DFT results

We ran HSE06 at r2SCAN's lattice on the C-H pair (C_{O}–Hᵢ) in ferroelectric orthorhombic hafnium oxide (charge -1, at a 4-fold site of O, C1 symmetry, local vibrational mode: the 2nd highest of 3, a bend or wag of H across its bond to C) and found that its harmonic wavenumber is 1027 cm⁻¹. We ran r2SCAN on C on O's site next to C on O's site in alpha-Al2O3 (R-3c) (charge +2, C1 symmetry, local vibrational mode: the only one, mainly a stretch of C-C) (remark: its lab check passed, but had no case like this) and found that its harmonic wavenumber is 1858 cm⁻¹ and its harmonic LVM frequency ω of the doubly ¹³C-labeled defect (both ¹²C replaced) is 1785 cm⁻¹. We ran ωB97X-D3(BJ) on gaseous MgH(OH)⁺ (doublet, rearranged, cation of: hydrido(hydroxo)magnesium) and found that its vibrational wavenumber in the harmonic approximation (mode 1 out of 6, lowest first) is 372 cm⁻¹, its vibrational wavenumber in the harmonic approximation (mode 2 out of 6, lowest first) is 389 cm⁻¹, its vibrational wavenumber in the harmonic approximation (mode 3 out of 6, lowest first) is 521 cm⁻¹, its vibrational wavenumber in the harmonic approximation (mode 4 out of 6, lowest first) is 1663 cm⁻¹, its vibrational wavenumber in the harmonic approximation (mode 5 out of 6, lowest first) is 3769 cm⁻¹ and its vibrational wavenumber in the harmonic approximation (mode 6 out of 6, lowest first) is 3843 cm⁻¹. When a gain peak (mostly the antisymmetric deformation of CH3 bonded to C) in the infrared difference spectrum (after less before, reacting groups only, field normal to the surface, 20 cm-1 line width) of the step AsH2C(CH3)3(g) → AsHC(CH3)3* + H* (at two bonded surface atoms (bare Al and bare As)) on clean AlAs(110) (1.4 nm² cell) is calculated with r2SCAN+rVV10 (remark: the product may have lower forms), the harmonic wavenumber is 1487 cm⁻¹. When P on N's site next to interstitial H in wurtzite GaN (P63mc) (charge +1, Cs symmetry, local vibrational mode: the highest of 6 found about its light atoms, mainly a stretch of N-H) is calculated with r2SCAN (remark: the structure may be metastable in r2SCAN), the harmonic wavenumber is 3300 cm⁻¹, the ω_harm (defect H → D) is 2406 cm⁻¹ and the harmonic LVM frequency for ¹⁵N instead of ¹⁴N at one nitrogen located 1.02 Å from the defect hydrogen is 3293 cm⁻¹. When the Sb-Cl pair (Sb_{Si}–Clᵢ) in diamond cubic silicon (charge 0, C1 symmetry, local vibrational mode: the only one) is calculated with RPBE at r2SCAN's lattice (remark: may depend on the cell's size and k-points), the harmonic wavenumber is 526 cm⁻¹. We ran r2SCAN+rVV10 on a gain peak (mostly the Ge-H stretch of GeH3 bonded to Si) in the infrared difference spectrum (after less before, reacting groups only, field normal to the surface, 20 cm-1 line width) of the step GeH4(g) → GeH3* + H* (at the two atoms of one dimer (bare Si and bare Si)) on clean Si0.25Ge0.75(001)-2×1 (lateral cell size 2.5 nm²) (remark: the product may have lower forms) and found that its harmonic wavenumber is 2134 cm⁻¹. We ran r2SCAN+rVV10 on the band of the skeletal bend at N bonded to two C and Hf (mixed with the skeletal bend at Hf bonded to five N; the higher in wavenumber of 2 such; 2 modes per cell) at the reacting site after the step N-H* + Hf(NEtMe)4 → N-Hf(NEtMe)3* + HNEtMe on SiO₂(101) (α-cristobalite, 4.9 NH₂/nm²) (lateral cell size 1.6 nm²) (remark: such values missed their lab check in r2SCAN+rVV10; one of several forms of this termination; the product may have lower forms) and found that its harmonic band position averaged over modes with intensities as weights is 423 cm⁻¹ and its vibrational wavenumber in the harmonic approximation with hydrogen exchanged for deuterium is 369 cm⁻¹. When the Cl-H pair (Cl_{C}–Hᵢ) in 4H-silicon carbide (4H polytype, charge 0, Cs symmetry, local vibrational mode: the highest of 3, mainly a stretch of Si-H) is calculated with HSE06 at r2SCAN's lattice, the harmonic wavenumber is 2254 cm⁻¹. We ran RPBE at r2SCAN's lattice on the C-O pair (C_{Si}–Oᵢ) in beta-silicon nitride (charge -2, C1 symmetry, local vibrational mode: the highest of 2 found about its light atoms, shared by the defect's O and C) (remark: further local modes may be missing) and found that its harmonic wavenumber is 1595 cm⁻¹. We ran ωB97X-D3(BJ) on gaseous HfHCl⁺ (doublet, cation of: chlorohydridohafnium) and found that its vibrational wavenumber in the harmonic approximation (mode 1 out of 3, lowest first) is 433 cm⁻¹, its vibrational wavenumber in the harmonic approximation (mode 2 out of 3, lowest first) is 489 cm⁻¹ and its vibrational wavenumber in the harmonic approximation (mode 3 out of 3, lowest first) is 1898 cm⁻¹. We ran HSE06 at r2SCAN's lattice on the C-H pair (C_{O}–Hᵢ) in β-gallium oxide (charge +3, at a 3-fold site of O, C1 but nearly Cs symmetry, local vibrational mode: the 3rd highest of 5, a bend or wag of H across its bond to C) and found that its harmonic wavenumber is 1363 cm⁻¹.